{"formula": "tetragonal Rb2Cd2H4ClF", "sg": "I4/mmm, no. 139", "xc": "HSE", "remark": "doubtful: it includes the strain energy of another functional's geometry", "formation energy [eV atom⁻¹]": -0.67}
{"formula": "tetragonal Hf3TaC2N2", "sg": "P4/mmm, no. 123", "xc": "r²SCAN", "formation energy [eV atom⁻¹]": -1.42}
{"formula": "orthorhombic WMoCo2", "sg": "Cmmm, no. 65", "xc": "HSE", "remark": "doubtful: it includes the strain energy of another functional's geometry", "formation energy [eV atom⁻¹]": 0.46}
{"formula": "orthorhombic Al5NP3As", "sg": "Imm2, no. 44", "xc": "DFT-LDA", "formation energy [eV atom⁻¹]": -0.67}